CuAgBa2Te2F2 in P-4m2, no. 115, neutral vacant Ag site, cell size N_atoms = 32; DFT (r2SCAN); theoretical maximum bandgap in the neighbourhood of the Fermi energy: 1.817 eV; theoretical HOMO-LUMO energy gap ΔE_HL: 0.000 eV
GeBi2Te4 in R-3m, no. 166, S on the Te site (3-fold site), on 1 of 16 sublattice sites; r²SCAN+rVV10; theoretical maximum bandgap in the neighbourhood of the Fermi energy: 0.849 eV; theoretical HOMO-LUMO energy gap ΔE_HL: 0.849 eV [expt.: undoped GeBi2Te4 (R-3m): band gap = 0.18 eV]